Computed values

The nearest metal to an H on metal at interstitial H (charge -1) in amorphous InGaZnO4 quenched at 3 K/ps was studied in LAK ΔSCF on r2SCAN geometries (remark: not checked against measurements; a learned potential made the glass; without the cell's charged background, about 0.2 eV higher per unit of positive charge; most sites include a lasting rearrangement of the glass; most sites probably have a lower form), where its In 3d XPS binding-energy shift from the element's average in the defect-free film (mean over 8 In-occupied sites) equals -0.12 eV, its lowest shift in In 3d core-electron binding energy (ΔCEBE) among 8 indium sites, measured from the indium mean in the defect-free film equals -0.38 eV, its In 3d core-level binding energy shift relative to the In average in the defect-free film (maximum over 8 sites where the atom is In) equals 0.54 eV, its In 3d core-level binding energy shift relative to the In average in the defect-free film, averaged over the 3 sites bonded to 4 O and 1 H equals -0.21 eV and its In 3d core-level binding energy shift relative to the In average in the defect-free film, averaged over the 4 sites bonded to 5 O and 1 H equals -0.21 eV. GaMe3 adsorbed on GaN(10-10), with one F on each top Ga and one H on each top N (molecular adsorption, coverage 1.01 nm⁻²) was studied in HSE06-D3//r2SCAN+rVV10 (remark: not checked against measurements; at best metastable, as a reacted form is lower in r2SCAN+rVV10), where its binding energy to the surface (negative if bound) equals -0.86 eV. A La–P defect pair (La_{Hf}–P_{Si}) in hafnon (HfSiO4) (charge -2, atom: O with 1 P at 1.57 Å, 1 Hf at 2.22 Å and 1 La at 2.34 Å, 1.5 Å from the defect) was studied in r2SCAN, where its O Bader charge q (ground state) equals -1.47 e and its change in O Bader charge relative to the perfect crystal equals 0.01 e. Within RPBE on r2SCAN geometries, Sn incorporated on the Rh sublattice (Sn_{Rh}) in RhSi [Pnma] (remark: not checked against measurements) is found to have a Sn impurity formation energy, referenced to bulk Sn and bulk Rh of 3.28 eV.